Relaxed structures from a DFT study of the reaction ZnEt2 → ZnEt* + Et* (dissociative adsorption) on bare InAs(110)

They can include metastable forms and reference structures, such as a clean host or a free molecule. Learned potentials proposed many of the starting structures, and made any amorphous part.

A slab (As30C4H10In30Zn), relaxed in r2SCAN+rVV10 with the first 24 atoms held:
75
Lattice="12.9027 0 0 0 12.1648 0 0 0 27.5" pbc="T T F"
As 2.15 1.718 6.001
As 6.451 1.719 6
As 10.752 1.718 6.001
As 2.151 7.801 6
As 6.451 7.801 6
As 10.752 7.801 6
In 0 0.429 6.723
In 4.301 0.43 6.723
In 8.601 0.43 6.723
In 0 6.512 6.723
In 4.301 6.512 6.723
In 8.602 6.512 6.723
In 2.15 3.001 8.326
In 6.451 3 8.326
In 10.753 3.001 8.326
In 2.151 9.083 8.326
In 6.451 9.083 8.326
In 10.752 9.083 8.326
As 0 4.536 8.421
As 4.301 4.535 8.42
As 8.602 4.535 8.42
As 0 10.617 8.421
As 4.301 10.618 8.421
As 8.602 10.618 8.421
As 2.148 1.543 10.561
As 6.451 1.531 10.554
As 10.753 1.543 10.562
In 0 6.084 10.566
In 4.302 6.092 10.554
In 8.601 6.091 10.554
As 2.15 7.637 10.565
As 6.451 7.642 10.57
As 10.752 7.637 10.566
In -0.001 12.155 10.565
In 4.295 12.151 10.57
In 8.607 12.151 10.57
As -0.001 4.541 12.711
As 4.298 4.543 12.679
As 8.603 4.542 12.68
As 4.307 10.615 12.723
As 8.594 10.616 12.723
As 12.901 10.597 12.699
In 2.15 3.009 12.785
In 6.45 3.02 12.753
In 10.751 3.009 12.786
In 2.157 9.072 12.816
In 6.451 9.061 12.833
In 10.743 9.071 12.817
In 0.001 0.416 14.374
In 4.266 0.442 14.402
In 8.637 0.442 14.402
In 12.9 6.511 14.422
In 4.295 6.439 14.476
In 8.601 6.436 14.479
As 2.125 1.73 15.12
As 6.451 1.716 15.085
As 10.778 1.729 15.12
As 2.153 7.789 15.135
As 6.448 7.767 15.139
As 10.744 7.788 15.135
H 3.949 4.184 15.819
H 8.984 4.165 15.821
Zn 6.464 4.276 16.403
C 8.394 4.442 16.707
C 4.536 4.456 16.709
H 4.285 5.495 16.974
H 8.657 5.476 16.976
H 4.303 2.498 17.645
H 8.597 2.48 17.646
C 4.079 3.545 17.861
C 8.832 3.525 17.863
H 3.001 3.614 18.035
H 9.909 3.582 18.045
H 4.583 3.803 18.795
H 8.325 3.788 18.794

A slab (As30C4H10In30Zn), relaxed in r2SCAN+rVV10 with the first 24 atoms held:
75
Lattice="12.9027 0 0 0 12.1648 0 0 0 27.5" pbc="T T F"
As 2.15 1.718 6.001
As 6.451 1.719 6
As 10.752 1.718 6.001
As 2.151 7.801 6
As 6.451 7.801 6
As 10.752 7.801 6
In 0 0.429 6.723
In 4.301 0.43 6.723
In 8.601 0.43 6.723
In 0 6.512 6.723
In 4.301 6.512 6.723
In 8.602 6.512 6.723
In 2.15 3.001 8.326
In 6.451 3 8.326
In 10.753 3.001 8.326
In 2.151 9.083 8.326
In 6.451 9.083 8.326
In 10.752 9.083 8.326
As 0 4.536 8.421
As 4.301 4.535 8.42
As 8.602 4.535 8.42
As 0 10.617 8.421
As 4.301 10.618 8.421
As 8.602 10.618 8.421
As 10.759 1.52 10.542
As 2.159 1.543 10.566
As 6.45 1.543 10.562
In 4.293 6.081 10.568
In 8.595 6.097 10.553
In 12.9 6.093 10.554
As 2.146 7.642 10.57
As 6.442 7.636 10.565
As 10.749 7.641 10.568
In 0.016 12.146 10.574
In 4.306 12.149 10.571
In 8.596 12.152 10.567
In 10.742 3.018 12.723
As 4.3 4.547 12.719
As 8.596 4.538 12.665
As 12.899 4.547 12.68
As 4.312 10.593 12.708
As 8.604 10.606 12.712
As 12.887 10.626 12.737
In 2.145 3.019 12.786
In 6.447 3.009 12.786
In 6.471 9.047 12.829
In 2.144 9.086 12.818
In 10.749 9.056 12.83
In 4.27 0.419 14.378
In 8.532 0.428 14.386
In 12.901 0.467 14.407
In 4.337 6.521 14.431
In 0.031 6.461 14.462
In 8.662 6.343 14.553
As 2.148 1.744 15.127
As 6.404 1.725 15.12
As 10.696 1.738 15.066
As 2.174 7.797 15.135
As 6.515 7.761 15.142
As 10.78 7.777 15.139
H 0.124 4.244 15.826
H 7.74 4.629 16.016
Zn 10.497 4.387 16.252
C 8.573 4.547 16.73
C 12.405 4.518 16.692
H 12.653 5.551 16.979
H 8.456 3.501 17.053
H 12.567 2.542 17.602
H 8.47 6.549 17.624
C 12.787 3.583 17.85
C 8.367 5.5 17.912
H 0.951 3.641 18.085
H 7.375 5.383 18.359
H 9.101 5.319 18.701
H 12.234 3.83 18.759

A slab (As30C4H10In30Zn), relaxed in r2SCAN+rVV10 with the first 24 atoms held:
75
Lattice="12.9027 0 0 0 12.1648 0 0 0 27.5" pbc="T T F"
As 2.15 1.718 6.001
As 6.451 1.719 6
As 10.752 1.718 6.001
As 2.151 7.801 6
As 6.451 7.801 6
As 10.752 7.801 6
In 0 0.429 6.723
In 4.301 0.43 6.723
In 8.601 0.43 6.723
In 0 6.512 6.723
In 4.301 6.512 6.723
In 8.602 6.512 6.723
In 2.15 3.001 8.326
In 6.451 3 8.326
In 10.753 3.001 8.326
In 2.151 9.083 8.326
In 6.451 9.083 8.326
In 10.752 9.083 8.326
As 0 4.536 8.421
As 4.301 4.535 8.42
As 8.602 4.535 8.42
As 0 10.617 8.421
As 4.301 10.618 8.421
As 8.602 10.618 8.421
As 6.444 1.514 10.539
In 4.301 6.098 10.55
As 2.141 1.538 10.562
As 10.752 1.538 10.559
In 0.006 6.089 10.564
In 8.608 6.102 10.55
As 2.154 7.649 10.574
As 6.453 7.645 10.57
As 10.759 7.643 10.569
In 4.284 12.142 10.576
In 8.608 12.146 10.571
In 12.896 12.144 10.573
In 6.458 3.022 12.711
As 4.3 4.546 12.671
As 8.605 4.537 12.657
As 12.901 4.54 12.704
As 4.313 10.63 12.746
As 8.599 10.611 12.724
As 12.888 10.593 12.717
In 2.154 3.015 12.777
In 10.753 3.008 12.778
In 10.73 9.044 12.843
In 2.155 9.085 12.831
In 6.453 9.061 12.835
In 0.028 0.423 14.381
In 8.667 0.446 14.386
In 4.3 0.48 14.407
In 12.865 6.502 14.424
In 8.536 6.335 14.549
In 4.268 6.455 14.458
As 10.799 1.736 15.118
As 2.149 1.754 15.124
As 6.503 1.753 15.06
As 10.69 7.737 15.146
As 2.121 7.777 15.138
As 6.42 7.771 15.137
H 4.164 4.258 15.828
H 9.452 4.606 16.013
Zn 6.698 4.369 16.252
C 4.789 4.52 16.696
C 8.622 4.537 16.73
H 4.555 5.554 16.989
H 8.736 3.496 17.068
H 4.609 2.541 17.597
H 8.723 6.55 17.6
C 4.397 3.583 17.848
C 8.831 5.505 17.9
H 3.33 3.649 18.081
H 9.825 5.397 18.343
H 8.1 5.332 18.694
H 4.949 3.821 18.76

A slab (As30C4H10In30Zn), relaxed in r2SCAN+rVV10 with the first 24 atoms held:
75
Lattice="12.9027 0 0 0 12.1648 0 0 0 27.5" pbc="T T F"
As 2.15 1.718 6.001
As 6.451 1.719 6
As 10.752 1.718 6.001
As 2.15 7.801 6
As 6.451 7.801 6
As 10.752 7.801 6
In 0 0.429 6.724
In 4.301 0.43 6.723
In 8.601 0.43 6.723
In 0 6.512 6.722
In 4.301 6.512 6.723
In 8.602 6.512 6.723
In 2.15 3.001 8.326
In 6.451 3 8.326
In 10.753 3.001 8.326
In 2.151 9.083 8.326
In 6.451 9.083 8.326
In 10.752 9.083 8.326
As 0 4.536 8.421
As 4.301 4.535 8.42
As 8.602 4.535 8.42
As 0 10.617 8.421
As 4.301 10.618 8.421
As 8.602 10.618 8.421
As 2.148 1.543 10.561
As 6.451 1.529 10.552
As 10.754 1.543 10.561
In 0 6.085 10.565
In 4.301 6.092 10.554
In 8.601 6.092 10.554
As 2.151 7.638 10.567
As 6.451 7.643 10.57
As 10.752 7.638 10.567
In -0.001 12.154 10.566
In 4.294 12.151 10.571
In 8.608 12.151 10.57
In 6.451 3.02 12.747
As -0.001 4.541 12.71
As 4.298 4.543 12.679
As 8.604 4.542 12.678
As -0.001 10.594 12.699
As 4.307 10.618 12.725
As 8.595 10.617 12.724
In 2.15 3.009 12.785
In 10.751 3.009 12.786
In 2.159 9.07 12.82
In 6.451 9.063 12.832
In 10.742 9.069 12.821
In 0 0.413 14.374
In 4.267 0.445 14.401
In 8.637 0.444 14.401
In -0.001 6.509 14.421
In 4.3 6.436 14.478
In 8.6 6.435 14.479
As 2.124 1.73 15.121
As 6.452 1.721 15.081
As 10.779 1.729 15.121
As 2.156 7.784 15.137
As 6.45 7.771 15.138
As 10.744 7.784 15.137
H 3.932 4.147 15.82
H 8.979 4.138 15.817
Zn 6.455 4.274 16.38
C 4.526 4.436 16.698
C 8.386 4.432 16.695
H 4.252 5.469 16.964
H 8.665 5.463 16.959
H 4.364 2.478 17.653
H 8.539 2.475 17.653
C 4.112 3.521 17.864
C 8.796 3.516 17.862
H 9.873 3.55 18.049
H 3.035 3.56 18.052
H 4.619 3.801 18.79
H 8.29 3.8 18.787

A slab (As30C4H10In30Zn), relaxed in r2SCAN+rVV10 with the first 24 atoms held:
75
Lattice="12.9027 0 0 0 12.1648 0 0 0 27.5" pbc="T T F"
As 2.15 1.718 6.001
As 6.451 1.719 6
As 10.752 1.718 6.001
As 2.151 7.801 6
As 6.451 7.801 6
As 10.752 7.801 6
In 0 0.429 6.723
In 4.301 0.43 6.723
In 8.601 0.43 6.723
In 0 6.512 6.723
In 4.301 6.512 6.723
In 8.602 6.512 6.723
In 2.15 3.001 8.326
In 6.451 3 8.326
In 10.753 3.001 8.326
In 2.151 9.083 8.326
In 6.451 9.083 8.326
In 10.752 9.083 8.326
As 0 4.536 8.421
As 4.301 4.535 8.42
As 8.602 4.535 8.42
As 0 10.617 8.421
As 4.301 10.618 8.421
As 8.602 10.618 8.421
As 6.446 1.523 10.531
As 2.149 1.544 10.554
As 10.756 1.548 10.568
In 0.006 6.06 10.573
In 4.288 6.084 10.56
In 8.604 6.087 10.566
As 2.139 7.634 10.563
As 6.443 7.63 10.567
As 10.768 7.619 10.552
In 4.282 12.147 10.59
In 0.004 12.157 10.572
In 8.61 12.163 10.555
As 8.596 10.538 12.643
In 6.442 3.053 12.682
As 0.038 4.508 12.713
As 4.276 4.534 12.709
As 8.612 4.549 12.722
As 0.016 10.644 12.735
In 2.179 2.919 12.828
In 10.763 3.019 12.79
In 2.189 9.111 12.781
In 6.364 9.096 12.796
In 10.795 9.078 12.773
As 4.284 10.702 12.766
In 8.723 0.323 14.316
In 0.01 6.506 14.382
In 4.289 6.518 14.398
In 8.615 6.546 14.405
In 0.022 0.456 14.453
As 6.397 1.438 14.777
In 4.079 12.104 15.029
As 10.731 1.721 15.129
As 2.144 7.811 15.11
As 6.441 7.799 15.118
As 10.777 7.821 15.103
As 2.148 1.74 15.173
Zn 7.347 2.766 16.427
H 9.663 4.801 16.544
H 4.257 9.84 16.498
H 6.617 10.719 16.674
C 4.45 10.871 16.805
H 8.228 5.775 16.955
C 8.941 5.033 17.334
C 5.846 11.017 17.391
H 3.681 11.146 17.531
H 6.058 12.047 17.692
C 8.218 3.781 17.824
H 9.501 5.534 18.13
H 8.931 3.093 18.291
H 5.977 10.385 18.276
H 7.479 4.035 18.59

A slab (As30C4H10In30Zn), relaxed in r2SCAN+rVV10 with the first 24 atoms held:
75
Lattice="12.9027 0 0 0 12.1648 0 0 0 27.5" pbc="T T F"
As 2.15 1.718 6.001
As 6.451 1.719 6
As 10.752 1.718 6.001
As 2.151 7.801 6
As 6.451 7.801 6
As 10.752 7.801 6
In 0 0.429 6.723
In 4.301 0.43 6.723
In 8.601 0.43 6.723
In 0 6.512 6.723
In 4.301 6.512 6.723
In 8.602 6.512 6.723
In 2.15 3.001 8.326
In 6.451 3 8.326
In 10.753 3.001 8.326
In 2.151 9.083 8.326
In 6.451 9.083 8.326
In 10.752 9.083 8.326
As 0 4.536 8.421
As 4.301 4.535 8.42
As 8.602 4.535 8.42
As 0 10.617 8.421
As 4.301 10.618 8.421
As 8.602 10.618 8.421
As 6.445 1.502 10.51
As 2.146 1.538 10.554
As 10.756 1.545 10.568
In 0.01 6.067 10.571
In 4.29 6.088 10.559
In 8.605 6.095 10.56
As 2.144 7.642 10.568
As 6.444 7.637 10.572
As 10.769 7.625 10.557
In 4.276 12.137 10.595
In 0.001 12.151 10.576
In 8.616 12.152 10.562
In 6.436 3.024 12.651
As 0.037 4.51 12.706
As 4.28 4.527 12.698
As 8.6 4.542 12.701
As 8.594 10.547 12.667
As 0.015 10.638 12.743
In 2.179 2.922 12.82
In 10.762 3.025 12.785
In 2.199 9.119 12.792
In 6.366 9.094 12.812
In 10.786 9.073 12.789
As 4.295 10.717 12.789
In 8.726 0.347 14.329
In 0.009 6.501 14.382
In 4.288 6.502 14.396
In 8.601 6.516 14.413
In 0.031 0.458 14.45
As 6.425 1.496 14.813
In 4.089 12.143 15.048
As 10.747 1.734 15.128
As 2.147 7.801 15.11
As 6.438 7.779 15.125
As 10.766 7.795 15.112
As 2.146 1.76 15.175
Zn 7.485 3.178 16.024
H 9.249 4.902 16.414
H 4.253 9.874 16.502
H 6.655 10.668 16.541
C 4.507 10.894 16.802
C 8.416 4.546 17.039
H 7.746 5.395 17.207
C 5.939 10.98 17.307
H 3.793 11.198 17.57
H 6.205 11.996 17.61
H 9.683 3.208 18.207
H 6.098 10.326 18.17
C 8.986 4.032 18.365
H 9.527 4.821 18.895
H 8.197 3.676 19.03

A slab (As30C4H10In30Zn), relaxed in r2SCAN+rVV10 with the first 24 atoms held:
75
Lattice="12.9027 0 0 0 12.1648 0 0 0 27.5" pbc="T T F"
As 2.15 1.718 6.001
As 6.451 1.719 6
As 10.752 1.718 6.001
As 2.151 7.801 6
As 6.451 7.801 6
As 10.752 7.801 6
In 0 0.429 6.723
In 4.301 0.43 6.723
In 8.601 0.43 6.723
In 0 6.512 6.723
In 4.301 6.512 6.723
In 8.602 6.512 6.723
In 2.15 3.001 8.326
In 6.451 3 8.326
In 10.753 3.001 8.326
In 2.151 9.083 8.326
In 6.451 9.083 8.326
In 10.752 9.083 8.326
As 0 4.536 8.421
As 4.301 4.535 8.42
As 8.602 4.535 8.42
As 0 10.617 8.421
As 4.301 10.618 8.421
As 8.602 10.618 8.421
As 6.446 1.507 10.517
As 2.146 1.543 10.555
As 10.757 1.549 10.569
In 0.006 6.067 10.57
In 4.292 6.081 10.564
In 8.601 6.09 10.564
As 2.144 7.635 10.564
As 6.442 7.635 10.57
As 10.765 7.623 10.556
In 4.277 12.143 10.59
In 0.002 12.154 10.575
In 8.617 12.156 10.558
In 6.438 3.013 12.673
As 0.035 4.513 12.706
As 4.288 4.529 12.712
As 8.596 4.544 12.713
As 8.598 10.544 12.656
As 0.015 10.639 12.739
In 2.179 2.931 12.821
In 10.759 3.029 12.788
In 2.192 9.112 12.784
In 6.37 9.097 12.805
In 10.79 9.072 12.786
As 4.289 10.707 12.772
In 8.725 0.338 14.321
In 0.026 0.46 14.446
In 0.012 6.504 14.382
In 4.294 6.515 14.403
In 8.606 6.527 14.417
As 6.415 1.461 14.828
In 4.053 12.125 15.017
As 10.74 1.729 15.126
As 2.148 7.808 15.109
As 6.444 7.799 15.125
As 10.772 7.803 15.113
As 2.137 1.767 15.172
Zn 7.475 3.146 16.032
H 9.283 4.816 16.366
H 5.303 10.336 16.627
C 4.438 10.971 16.831
C 8.428 4.532 16.998
H 3.577 10.311 16.967
H 7.782 5.412 17.098
H 5.523 0.361 17.901
C 4.662 11.866 18.042
H 3.797 0.339 18.242
H 9.618 3.231 18.281
C 8.953 4.092 18.368
H 9.518 4.893 18.853
H 4.85 11.28 18.947
H 8.138 3.815 19.039

A slab (As30C4H10In30Zn), relaxed in r2SCAN+rVV10 with the first 24 atoms held:
75
Lattice="12.9027 0 0 0 12.1648 0 0 0 27.5" pbc="T T F"
As 2.15 1.718 6.001
As 6.451 1.719 6
As 10.752 1.718 6.001
As 2.15 7.801 6
As 6.451 7.801 6
As 10.752 7.801 6
In 0 0.429 6.724
In 4.301 0.43 6.723
In 8.601 0.43 6.723
In 0 6.512 6.722
In 4.301 6.512 6.723
In 8.602 6.512 6.723
In 2.15 3.001 8.326
In 6.451 3 8.326
In 10.753 3.001 8.326
In 2.151 9.083 8.326
In 6.451 9.083 8.326
In 10.752 9.083 8.326
As 0 4.536 8.421
As 4.301 4.535 8.42
As 8.602 4.535 8.42
As 0 10.617 8.421
As 4.301 10.618 8.421
As 8.602 10.618 8.421
As 6.445 1.511 10.517
As 2.147 1.542 10.553
As 10.758 1.545 10.566
In 0.009 6.063 10.574
In 4.292 6.083 10.563
In 8.604 6.087 10.568
As 2.145 7.635 10.565
As 6.445 7.633 10.57
As 10.767 7.62 10.554
In 4.278 12.143 10.592
In 0.004 12.151 10.576
In 8.613 12.156 10.559
In 6.435 3.027 12.666
As 0.037 4.51 12.713
As 4.28 4.53 12.707
As 8.604 4.535 12.719
As 8.592 10.549 12.661
As 0.017 10.632 12.737
In 2.179 2.922 12.823
In 10.768 3.017 12.786
In 2.197 9.113 12.785
In 6.362 9.102 12.798
In 10.783 9.077 12.778
As 4.287 10.714 12.779
In 8.736 0.341 14.33
In 0.039 0.448 14.443
In 0.001 6.506 14.383
In 4.286 6.513 14.399
In 8.597 6.538 14.391
As 6.425 1.47 14.804
In 4.095 12.132 15.039
As 10.758 1.721 15.125
As 2.141 7.806 15.11
As 6.437 7.8 15.114
As 10.76 7.808 15.106
As 2.152 1.751 15.171
Zn 7.326 3.125 16.171
H 10.019 4.749 16.469
H 4.24 9.863 16.496
H 6.634 10.668 16.595
C 4.48 10.885 16.801
H 7.588 5.473 17.005
C 8.015 4.517 17.333
C 5.898 10.982 17.342
C 9.539 4.602 17.441
H 3.744 11.184 17.551
H 6.153 12 17.647
H 9.965 3.686 17.854
H 9.846 5.433 18.082
H 6.039 10.333 18.214
H 7.576 4.33 18.319
